Computed values

[vdW-DF2] BCl3 adsorbed on bare β-Mo2N(001), coverage 0.69 per nm², reacted: split into B (on Mo) and 3 × Cl (on Mo), 3 B-Cl bonds opened (remark: the same calculation in r2SCAN+rVV10 missed its lab check; the surface is metastable, as it has a lower form; other products may be lower): reactive adsorption energy from the gas (negative if exothermic) = -4.50 eV
[ωB97M-V//r2SCAN+rVV10] fluorinated (10-10)-oriented wurtzite ZnO, fluorine areal density 11.9×10¹⁴ cm⁻², reaction Zn(C2H5)* + F* → Zn vacancy + ZnF(C2H5)(g) at a top Zn atom (originally bonded to 4 F and 1 O), 1.34 nm² surface cell (remark: not checked against measurements; the surface is metastable, as it has a lower form): energy to desorb the etch product = 1.76 eV
[DFT (PBEsol)] orthorhombic ZrSi (Cmcm, orthorhombic), randomly distributed Zr vacancies, concentration 12% on the zirconium sublattice, 6.2 per 100 sites overall: typical Zr–Zr NN distance = 3.35 Å, typical shortest Zr–Si distance for each Zr atom = 2.70 Å, typical Si–Si NN distance = 2.42 Å
[r2SCAN+rVV10] m-HfO2(-111) with 2.3 terminal and 2.3 bridging OH nm⁻², after Br substitution of 0.8 OH nm⁻², reaction OH(surface) + HBr(g) → Br(surface) + H2O(g), 1.31 nm² surface cell (remark: not checked against measurements): average reaction energy from zero to this coverage = -0.67 eV
[harmonic transition-state theory on RPBE//rev-vdW-DF2] surface reaction Al(C2H5)3(a) → Al(C2H5)2(a) + C2H5(a) on Al-terminated θ-CuAl2(001) with a pre-existing C2H5 adlayer of density 4.1 nm⁻², surface cell area 1.46 nm² (remark: the layer rearranges into a higher form than its reference, and a lower one may exist; getting through the layer probably has a higher barrier; may be too fast, as any rise to the separated fragments isn't counted): log10(reaction probability per collision from the gas) at 300 °C, site blocking by the layer ignored = -26.2
[DD-r2SCAN] diamond-cubic Ge (Fd-3m), N on Ge's site, in its lowest form at each charge: (−/0) level relative to the valence band maximum = 0.34 eV, pressure coefficient of the (0/-1) charge transition level with respect to the valence band edge = 20 meV/GPa, pressure coefficient of the energy separation from the (0/-1) level up to the CBM = 29 meV/GPa
[harmonic transition-state theory on RPBE//rev-vdW-DF2] the reaction SiClCH3* → SiCH3* + Cl* on Ru/Si-terminated CsCl-type RuSi(110): log10 of the forward rate constant in s⁻¹ at 200 °C = 6.5, log10 of the forward rate constant in s⁻¹ at 300 °C = 7.5, log10 of the forward rate constant in s⁻¹ at 400 °C = 8.3, log10 of the backward rate constant in site⁻¹ s⁻¹ at 300 °C and unit coverages = 11.7
[ωB97M-V//ωB97X-D3(BJ)] gaseous Mo(CH3O)(OH)Br2 (remark: the singlet is spin-contaminated, so the true gap may be twice this): ΔE_ST (singlet minus triplet) = 35.5 kJ/mol
[ωB97M-V//r2SCAN+rVV10] amorphous Ta2O5 with 4.7 OH per nm², carrying the product of Mo(CO)6 → Mo(CO)5* + CO, reaction Mo(CO)5* + H2 → Mo(CO)4(H2)* + CO, 1.27 nm² cell (remark: not checked against measurements; one patch of a glass that a learned potential made; the ligand could probably leave far faster unaided; the reference surface relaxed to a lower form; the saddle may be that of another motion; the slab has a lower form): apparent barrier (transition state vs. separated reactants) = 0.69 eV
[CCSD(T)//ωB97X-D3(BJ)] appearance of O⁺ from gaseous OsOF2 under electron impact (co-products: OsF2 + 2 e⁻) (remark: not checked against measurements; a large triples correction): minimum energy thermochemically required for the reaction at 0 K = 19.13 eV
[RPBE-D3//r2SCAN+rVV10] CoCp(CO)2 adsorbed on Si0.5Ge0.5(100)-(2×1), with one H on each dimer atom, adsorbed as the whole molecule, 0.82 per square nanometre (remark: not checked against measurements; one random arrangement of the alloy): adsorbate binding energy E_b (more negative = stronger binding) = -0.39 eV
[ωB97M-V//PBE0-D3(BJ)] gas-phase reaction SiCl3(iPr-amd) → SiCl3 + iPr-amd, iPr-amd: N,N'-diisopropylacetamidinato (remark: not checked against measurements): bond dissociation enthalpy, ΔH_298 = 424.1 kJ/mol, reaction Gibbs energy, Δ_rG, at T = 298 K and p = 1 bar = 359 kJ/mol, reaction Gibbs energy, Δ_rG, at T = 500 K and p = 1 bar = 314 kJ/mol, reaction Gibbs energy, Δ_rG, at T = 700 K and p = 1 bar = 269 kJ/mol
[DFT (r2SCAN)] cubic Cu (Fm-3m, cubic), suspended (100)-oriented film, 3.93 nm in thickness,, 22-layer slab at 300 K, current in the [011] direction (remark: not checked against measurements): ballistic Landauer conductance per unit width at μ − E_F = -0.2 eV = 57.1 G₀/nm, ballistic Landauer conductance per unit width at μ − E_F = -0.1 eV = 58.5 G₀/nm, ballistic Landauer conductance per unit width at μ − E_F = +0.1 eV = 59.9 G₀/nm, ballistic Landauer conductance per unit width at μ − E_F = +0.2 eV = 60.5 G₀/nm
[DFT (r2SCAN)] amorphous 3:1:2 indium-gallium-zinc oxide, Ga atom (bonded to 5 O; 3.58 Å from the defect) at an O vacancy (charge 0; the missing O was bonded to 1 In, 1 Ga and 2 Zn; nearest metals In at 1.4 Å, Zn at 1.8 Å, Zn at 2.6 Å, Ga at 3.0 Å and Ga at 3.6 Å) (remark: not checked against measurements; a learned potential made the glass; with the core hole its sign may differ): ΔE_B(Ga 1s, initial state) with respect to the pristine-film Ga average = -0.19 eV, ΔE_B(Ga 1s, initial state) with respect to the same site in the defect-free cell = -0.11 eV
[PBE0-D3(BJ)//ωB97X-D3(BJ)] gas-phase dissociative electron attachment e⁻ + GeCl3(dmp) → GeCl2(dmp) + Cl⁻, dmp: 3-dimethylaminopropyl (remark: not checked against measurements): minimum energy thermochemically required for the reaction at 0 K = 0.16 eV
[PBEsol (partly with r2SCAN force constants) + T-matrix and Boltzmann transport] 3C-SiC (F-43m), Al on Si's site, charge -1, no free-carrier scattering, 1e20 defects/cm³ (remark: the same calculation in r2SCAN missed its lab check on dopants that give free carriers; the defect's scattering is probably a little low): lattice thermal conductivity at 300 K with defect scattering from force-constant changes only = 408 W m-1 K-1
[DFT (r2SCAN)] amorphous 3:2:1 indium-gallium-zinc oxide, O atom (bonded to 3 In and 1 Ga; 2.97 Å from the defect) at an O vacancy holding one H (charge +1; as H on metal; the missing O was bonded to 2 In and 2 Ga; nearest metals In at 2.0 Å, Ga at 2.3 Å, In at 2.3 Å, Ga at 2.4 Å and In at 2.9 Å) (remark: not checked against measurements; a learned potential made the glass; without the cell's charged background, about 0.2 eV higher per unit of positive charge; with the core hole its sign may differ): ΔE_B(O 1s, initial state) with respect to the pristine-film O average = 0.15 eV, ΔE_B(O 1s, initial state) with respect to the same site in the defect-free cell = -0.05 eV
[r2SCAN+rVV10 in VASP] N2O adsorbate on a clean amorphous InGaZnO4 substrate, adsorbed as the whole molecule, 0.86 per square nanometre (remark: not checked against measurements; one small patch, and a learned potential made the glass): adsorbate binding energy E_b (more negative = stronger binding) = -0.62 eV
[optB86b-vdW] an antiparallel bilayer of BN in Ab Cb stacking, sites lettered from the bottom, anions in capitals (remark: not checked against measurements): ω_shear (rigid layers) = 27.6 cm⁻¹, layer-breathing mode (LBM) frequency for rigid layers = 86.5 cm⁻¹
[a mean-field microkinetic model on RPBE//rev-vdW-DF2 (worse than guessing on published processes)] thermal ALD of Ru on Ru(0001) from Ru(acac)2(CO)2, then O2, then NH3, doses: 10 Pa for 2 s then 100 Pa for 10 s then 100 Pa for 10 s, with 5 s purges, acac: acetylacetonate (remark: this model missed its lab check; the model has no sink for the precursor's carbon, so any that stays limits growth; no growth of Ru, with solid RuO2 favoured; that may be false, as this functional puts deposition too far uphill): net growth per cycle of ruthenium at a deposition temperature of 100 °C = 0.00 atoms/nm², net growth per cycle of ruthenium at a deposition temperature of 200 °C = 0.00 atoms/nm², net growth per cycle of ruthenium at a deposition temperature of 300 °C = -0.0095 atoms/nm²
[r2SCAN+rVV10] perovskite SrTiO3:Zr (1 Zr_Ti per 8 f.u.), stress-free, space group R3 (remark: not checked against measurements): Ti effective coordination number = 5.7, maximum displacement d_max of Ti from its ideal site = 0.13 Å, avg. bond distance for Zr = 2.058 Å, shortest bond distance involving zirconium = 2.044 Å, Zr effective coordination number = 6, maximum displacement d_max of Zr from its ideal site = 0.03 Å
[ωB97X-D3(BJ)] gaseous GaH3(C2H4)⁻, doublet, anion of: (ethylene)trihydridogallium: Hirshfeld charge q(Ga) = 0.09 e, Hirshfeld charge on each terminal H atom bonded to the central Ga = -0.22 e, stockholder (Hirshfeld) charge on the coordinated ethene = -0.43 e, Hirshfeld ρ_s(Ga) = 0.10, Hirshfeld atomic spin population of each lone hydrogen atom on the central gallium = 0, Hirshfeld spin population on the ethylene ligand = 0.87
[r2SCAN+rVV10] otherwise H-covered Si(110), gain peak (mostly the Si-H stretch of SiH3 bonded to Si) in the infrared difference spectrum (after less before, reacting groups only, field normal to the surface, 20 cm-1 line width) of the step SiH4(g) → SiH3* + H* (at two bonded surface atoms (bare Si and bare Si)), 1.3 nm² cell (remark: the product may have lower forms): harmonic normal-mode frequency = 2192 cm⁻¹
[transition-state theory on rev-vdW-DF2//r2SCAN+rVV10] amorphous SiO2 with 4.1 OH/nm², reaction [C6H14Si]H* + RuO4 → [C6H14Si]ORuO2(OH)* at a full inhibitor layer of butyl(dimethylamino)dimethylsilane (bound by SiMe2(nBu)(NMe2) + H* → SiC6H15* + C2H7N; 2.1 per nm²), 1.45 nm² periodic slab, gas held at 10 Pa (remark: not checked against measurements; one patch of a glass that a learned potential made; the product can fall back, so it assumes a further step that takes 1 s; the slab has a lower form; with estimated vibrations): log10 of the net turnover frequency in s⁻¹ at 150 °C, neglecting competing reactions = -4.3, log10 of the net turnover frequency in s⁻¹ at 250 °C, neglecting competing reactions = -4.2, log10 of the net turnover frequency in s⁻¹ at 350 °C, neglecting competing reactions = -5.4
[r2SCAN+rVV10 on rev-vdW-DF2 geometries] unmodified molybdenum (110), ordered monolayer of the alkyne C8H6 (R-C≡CH → RCC* + ½ H2, R = phenyl), 4.09 molecules per square nanometre, with 2 in the computational cell (remark: not checked against measurements): SAM formation energy per molecule vs the unfunctionalized surface and gas-phase precursor (negative if exothermic) = -4.00 eV, substrate work function before coating = 4.77 eV
[r2SCAN with half a core hole] a-In-Ga-O (cation ratio In:Ga = 1:1), mean spectrum of 8 random O atoms, defect-free, melt-quenched sample 1, broadened by 1 eV, energy scale aligned to the experimental peak of ZnO (remark: such values missed their lab check; a learned potential made the glass): onset energy of the oxygen K-edge NEXAFS spectrum at the 0.25 Mb level = 531.58 eV, intensity-weighted mean energy of the O K-edge absorption (528–548 eV) = 538.82 eV, energy of the 1st of 2 peaks in the oxygen K-edge X-ray absorption spectrum = 535.0 eV, photon energy of O K-edge absorption peak 2 of 2 = 538.4 eV
[DFT (PBEsol)] tetragonal P42/nmc ZrO2 with In and Nb substituting 6.25% and 6.25% of the cations, respectively, no applied stress, one SQS realization with cell contents Zr28In2Nb2O64 (remark: the same calculation in r2SCAN+rVV10 missed its lab check): one third of the trace of the static dielectric tensor at fixed strain = 67.8, smallest principal component of the clamped static dielectric tensor = 19.2, intermediate principal value of the clamped static dielectric tensor = 91.8, largest principal low-frequency dielectric constant, clamped (fixed strain) = 92.2
[DFT (PBEsol)] single NbOCl2 sheet adopting the NbOI2 crystal structure, ε_xx = ε_yy = +2%, non-polar configuration with a and b of the polar phase (remark: not checked against measurements): total energy minus that of the polar form = 148.17 meV per 8-atom cell
[B2GP-PLYP-D3(BJ)//ωB97X-D3(BJ)] gas-phase dissociation MoMe(CO)3 → Mo(CO)3 + CH3 (remark: not checked against measurements): ΔE_diss(0 K) = 1.53 eV
[DD-RSH-CAM] monoclinic ZrO2 (P21/c, monoclinic), argon interstitial defect (remark: the carriers may be the host's own; a lower state may be missing; this method missed its lab check): (0/2+) level relative to the valence band maximum = 2.42 eV, (0/2+) level's depth below the conduction band minimum = 3.87 eV, (−/0) level relative to the valence band maximum = 5.62 eV, (−/0) level's depth below the conduction band minimum = 0.66 eV
[PBE0-D3(BJ)] gaseous GaH2(OSiMe3): total dipole moment = 0.83 D, highest occupied molecular orbital (HOMO) energy = -7.80 eV, calculated HOMO–LUMO gap = 6.49 eV, ZPE correction to the electronic energy = 337.5 kJ/mol, S°_298 = 430 J/(mol K), harmonic frequency of the mode with the highest IR intensity = 993 cm⁻¹
[RPBE] Σ61 (954)[-111] symmetric tilt grain boundary in fcc Ir (remark: the same calculation in r2SCAN missed its lab check): grain boundary formation energy = 1.405 J m-2